Computed values

GGA-PBEsol run on Hf₅Te₄ (I4/m, No. 87) finished: energy of formation = -0.7 eV per atom
PET-MAD, by classical dynamics run on orthorhombic NiGe (Pnma, No. 62), temperature: 1100 finished: mean linear thermal expansion from 300 K to 1100 K in dynamics under a universal potential = 16.2 10⁻⁶/K
HSE run on Mg3(BO3)2 (Pnnm) finished: calculated least direct gap = 7.61 eV, density = 3.10 g/cm³, energy above competing phases = -12 meV/atom [expt.: density = 3.04 g/cm³ (kotoite, given as specific gravity)]
r²SCAN run on Y3SnN (P63/mmc), (11-20) surface finished: surface energy = 1.1 J/m²
r²SCAN run on half-Heusler MgPtSb finished: energy of formation = -0.8 eV per atom
r²SCAN run on LaRh₆As₄ (P6̄m2, No. 187) finished: shear modulus = 57 GPa, Young's modulus = 155 GPa
r²SCAN+rVV10 run on Na₂SiTeO₆ (R3, No. 146) finished: density = 4.40 g/cm³, cohesive energy = 4.70 eV/atom
r²SCAN+U+rVV10 run on Tl₂Ti₅O₁₁ (C2/m, No. 12) finished: calculated least direct gap = 2.26 eV